Zr4GeCdC2 (P-6m2) by r2SCAN-L => calculated band gap 0.00 eV
FePt4Ni4 (I4/mmm) by GGA-PBEsol => net magnetic moment μ 0.76 μB per atom
Au5In (R32) by GGA-PBEsol => bulk modulus B 153 GPa
AgMnSi (P4/nmm) by HSE06 hybrid DFT (remark: doubtful) => formation enthalpy 0.16 eV/atom